r²SCAN run on rhombohedral NaY₂Hf₄C₂N₅ in No. 166 finished: volume per atom = 13.2 Å3/atom
r²SCAN+U run on MgVSiO4 in Pnma finished: volume per atom = 10.6 Å3/atom